Computed values

bare W(110), reaction Zr(NMe2)4 → C8H23N4Zr* + H* (by C-H scission; Zr(NMe2)4 = tetrakis(dimethylamido)zirconium) at a full inhibitor layer of bis(dimethylamino)dimethylsilane (bound by SiMe2(NMe2)2 → SiC4H12N* + C2H6N*; 1.3 per nm²), less one molecule per cell,, 1.48 nm² cell; rev-vdW-DF2//r2SCAN+rVV10 (remark: not checked against measurements; its electronic state is in doubt); apparent barrier (transition state vs. separated reactants): -1.72 eV; activation barrier from the adsorbed state: 0.34 eV; increase in TS energy caused by the inhibitor, relative to the uninhibited surface, each at its best site: 1.49 eV; energy of the adsorbed products relative to the separated reactants: -2.68 eV
CHCCHCCH* → CHCCHCC* + H* on Al/Ir-terminated IrAl(110); r2SCAN+rVV10//rev-vdW-DF2 (remark: not checked against measurements); ΔE_rxn (species adsorbed separately): 0.01 eV
the gas-phase reaction P(OtBu)3 + NH3 → P(NH2)(OtBu)2 + tBuOH; transition-state theory on PBE0-D3(BJ) (remark: not checked against measurements; the barrier from the reactants' complex may be much higher); decadic logarithm of the rate per molecule (s⁻¹) at T = 200 °C with 100 Pa of the co-reactant: -14.4; decadic logarithm of the rate per molecule (s⁻¹) at T = 300 °C with 100 Pa of the co-reactant: -11.6; decadic logarithm of the rate per molecule (s⁻¹) at T = 400 °C with 100 Pa of the co-reactant: -9.6
reactant complex of the gas-phase abstraction Pt(CH3)2(cod) + Cl → Pt(cyclo[CH2CH2CHCHCH2CHCHCH])(CH3)2 + HCl, doublet; cod: 1,5-cyclooctadiene; r2SCAN-D4//ωB97X-D3(BJ) (remark: not checked against measurements); relative enthalpy at 298 K (vs. separated reactants): -153.0 kJ/mol
Si(001)-(2×1) with SB steps having rebonded edges and H passivation away from the reaction site, reaction SiHCl3(g) → SiHCl2* + Cl* (dissociative adsorption) at two neighbouring rebonded atoms at a step's foot (bare Si and bare Si), 4.73 nm² surface cell; transition-state theory on HSE06-D3(BJ)//r2SCAN+rVV10 (remark: r2SCAN+rVV10 missed its lab check on barriers; a barrierless path may exist; a lower path may exist); log10 of the number of barrier crossings per second per free site from the gas at 1 Torr, 400 °C: 3.2; log10 of the number of barrier crossings per second per free site from the gas at 1 Torr, 600 °C: 3.0; log10 of the number of barrier crossings per second per free site from the gas at 1 Torr, 800 °C: 2.9; log10 of the number of barrier crossings per second per free site from the gas at 1 Torr, 1000 °C: 2.9; lg(k/s⁻¹), adsorbed state → TS, at 400 °C: 10.1; lg(k/s⁻¹), adsorbed state → TS, at 600 °C: 10.7
gas-phase reaction Al(dmap)(CH3)2 → Al(CH3N(CH3)CH2CH(CH2)O)(CH3) + CH4, dmap: 1-dimethylamino-2-propoxide; ωB97M(2)//PBE0-D3(BJ) (remark: the same calculation in ωB97M-V missed its lab check on main-group barriers); activation enthalpy of an individual reaction step at 298 K: 282.9 kJ/mol
amorphous In-Ga oxide (In:Ga = 3:1), 18 Ga atoms, defect-free, quenched sample 3; DFT-r2SCAN (remark: such values missed their lab check; a learned potential made the glass); ⁷¹Ga C_Q magnitude averaged over all sites: 17.0 MHz; site-averaged magnitude of the ⁷¹Ga NMR quadrupolar coupling C_Q (15 sites with 4 O in the first coordination shell): 17.7 MHz; site-averaged magnitude of the ⁷¹Ga NMR quadrupolar coupling C_Q (3 sites with 5 O in the first coordination shell): 13.9 MHz
amorphous In-Ga-O with In:Ga = 1:1, O atom (neighbours Ga at 1.82 Å (which has 4 O), In at 2.03 Å (6 O), In at 2.16 Å (6 O)), no defects, quench #4, broadening = 1 eV, energy calibrated to expt. ZnO peak; r2SCAN with half a core hole (remark: not checked against measurements; a learned potential made the glass); O K-edge σ_abs at peak 1 of 4: 0.94 Mb; O K-edge XAS peak cross-section (peak 2 of 4): 0.97 Mb; O K-edge absorption cross section at the 3rd of 4 peaks: 0.89 Mb; O K-edge XAS peak cross-section (peak 4 of 4): 0.37 Mb
amorphous Si3N4 with NH2 and NH surface densities of 4.3 and 4.3 nm⁻², respectively, Si atom (bonded to H and 3 Cl, and to N of the surface) of intact adsorbed SiHCl3, θ = 0.86 nm⁻²; r2SCAN on r2SCAN+rVV10 geometries (remark: one small patch, and a learned potential made the glass; the surface is metastable, as it has a lower form); Bader charge on Si in the ground state: 2.82 e; Q_Bader of Si (final state, incl. core-hole charge): 2.09 e; adsorbate's uptake of Bader electrons in response to core ionisation (overstates the charge transfer): 0.33
RhCl(PF3)* → RhCl* + PF3* on Al/Rh-terminated RhAl(110); rev-vdW-DF2 (remark: this method missed its lab check); forward activation barrier from the adsorbed reactant: 0.82 eV
H interstitial in amorphous Ga-Zn-O (Ga:Zn = 1:5), 150-atom supercell, sample 6; HISS (remark: a learned potential made the glass; the activation energy is too high, to judge by measurements); macroscopic migration barrier, highest saddle on the easiest long-range path minus deepest-site energy, q = +1: 1.62 eV
P42/nmc-phase ZrO2 whose cation sites are 12.5% Nb and whose anion sites are 6.25% N, 0 GPa, Zr28Nb4O60N4 quasirandom supercell, single configuration; DFT-PBEsol (remark: the same calculation in r2SCAN+rVV10 missed its lab check; the tetragonal cell is distorted, and is tetragonal only on average); mean static dielectric constant at fixed strain: 42.9; smallest principal component of the clamped static dielectric tensor: 20.9; ε2^S (static, ε1^S ≤ ε2^S ≤ ε3^S, principal values): 51.0; largest principal low-frequency dielectric constant, clamped (fixed strain): 56.6
gaseous RuBr2(CO)3⁺, doublet, cation of: dibromotricarbonylruthenium; ωB97X-D3(BJ); minimum C-Ru-C angle: 90 degrees; largest angle subtended at Ru by two C atoms: 94 degrees
Ce-doped Pca21 ZrO2, 12.5% of cation sites, with (100)-layered dopants occupying adjacent cation planes in sequence, mechanically free Zr28Ce4O64 cell, single-domain switching, spacer layers turning polar and polar layers nonpolar; HSE06 on r2SCAN+rVV10 geometries; calculated VBM–CBM gap (at the transition state): 4.02 eV
amorphous TiO2 with 4.1 OH per nm², reaction MoCp2H2 → MoH(C5H5)2* + H* (MoCp2H2 = bis(cyclopentadienyl)dihydridomolybdenum), 1.46 nm² cell; rev-vdW-DF2//r2SCAN+rVV10 (remark: r2SCAN+rVV10 missed its lab check on barriers; one patch of a glass that a learned potential made); activation barrier from the adsorbed state: 1.89 eV; apparent barrier (transition state vs. separated reactants): 0.69 eV
the gas-phase ion-pair formation e⁻ + S(O)H → SH⁺ + O⁻ + e⁻; CCSD(T)//ωB97X-D3(BJ) (remark: not checked against measurements); thermodynamic threshold (T = 0 K): 13.06 eV
ligand-exchange pathway from SiH2Cl2 + Al(CH3)3 to SiH2ClCH3 + Al(CH3)2Cl in the gas phase; ωB97M-V//ωB97X-D3(BJ) (remark: not checked against measurements); enthalpic barrier at 298 K from infinitely separated reactants along the singlet reaction path: 56.6 kJ/mol
decomposition step of surface-bound cyclic CH(O)CH2CH2CHCHCH2CH2CH to cyclic CCH2CH2CHCH(O)CH2CH2CH plus adsorbed H on Ir(211); r2SCAN+rVV10//rev-vdW-DF2 (remark: the same calculation in rev-vdW-DF2 missed its lab check; the top lies below the separated reactants or products); forward activation barrier from the adsorbed reactant: -0.01 eV
near-interface Si dangling bond backed by three Si, HfSiO4 on Si(001), 0.6 Å into the Si from interface 1, the upper (001) face of Si against HfSiO4, total charge 0, reaction: Si• + H2 → Si-H + H; r2SCAN+rVV10 (remark: one path at one site in one model; the released atom ends up bonded, not free; the same calculation in HSE06 missed its lab check); initial-state energy relative to the isolated neutral dangling bond and gas-phase H2: -0.03 eV; relative energy of the transition state (zero: separated neutral dangling bond and H2 gas molecule): 1.00 eV; E(separated products) − E(separated reactants): 1.21 eV
gaseous OsBr3, name: osmium tribromide; binary-encounter-Bethe (BEB) theory on Hartree-Fock orbitals with an ωB97M-V threshold (remark: not checked against measurements; Hartree-Fock's electronic state may differ from DFT's); total ionization cross section at an incident electron energy of 70 eV: 15.8 Å²; total ionization cross section at an incident electron energy of 100 eV: 15.1 Å²; total ionization cross section at an incident electron energy of 200 eV: 11.6 Å²; total ionization cross section at an incident electron energy of 500 eV: 6.66 Å²; total ionization cross section at an incident electron energy of 1000 eV: 4.00 Å²
hexagonal zirconium tin silicide Zr5Sn3Si [P63/mcm, #193], cell and coordinates from the r²SCAN meta-GGA; r2SCAN + SOC + Boltzmann transport with a constant mean free path (remark: not checked against measurements); transverse Lorentz-force magnetoresistance Δρ/ρ (mean over three axes, B × MFP = 100 T nm): 3.8 %; transverse Lorentz-force magnetoresistance Δρ/ρ (mean over three axes, B × MFP = 1000 T nm): 82 %; longitudinal orbital MR (three-axis average, field × mean free path = 100 T nm): 1.6 %; longitudinal orbital MR (three-axis average, field × mean free path = 1000 T nm): 20 %
cubic AlAs, point defect H(As); DFT-r2SCAN; number of unpaired electrons in the +2 charge state: 0.0; number of unpaired electrons in the 0 charge state: 0.0; number of unpaired electrons in the -1 charge state: 1; number of unpaired electrons in the -2 charge state: 0.0; on-site magnetic moment of H in the -1 charge state, integrated over the PAW sphere: -0.01 Bohr magnetons
isolated Rb⁰–Hf⁰ atom pair, ΔE = E_pair − ΣE_atom, lowest electronic state identified; scalar-relativistic r2SCAN (remark: not checked against measurements; lacks spin-orbit coupling, which matters here); interatomic potential energy U(r) at r = 1.1 Å: 145.1 eV; interatomic potential energy U(r) at r = 1.2 Å: 96.27 eV; interatomic potential energy U(r) at r = 1.3 Å: 65.16 eV; interatomic potential energy U(r) at r = 1.4 Å: 44.49 eV; interatomic potential energy U(r) at r = 1.5 Å: 30.72 eV; interatomic potential energy U(r) at r = 1.6 Å: 21.16 eV
pristine Mo(110), C atom (bonded to O and Ru, and to 3 Mo of the surface; one of 3 alike) of intact adsorbed tricarbonyl(2,3-dimethylbutadiene)ruthenium, θ = 0.89 nm⁻²; r2SCAN ΔSCF on r2SCAN+rVV10 geometries (remark: not checked against measurements; at best metastable, as a reacted form is lower); C 1s core-level shift (CLS), vacuum-referenced by adding the adsorbate-free surface's work function, from the C with bonded neighbors O and Ru in gaseous Ru(dmbd)(CO)3: -3.67 eV; initial-state part of the C 1s shift (relative to C bonded to O and Ru in gaseous Ru(dmbd)(CO)3, after adding the adsorbate-free surface's work function): -0.19 eV; final-state (screening) part of the C 1s shift (relative to C bonded to O and Ru in gaseous Ru(dmbd)(CO)3, after adding the adsorbate-free surface's work function): -3.48 eV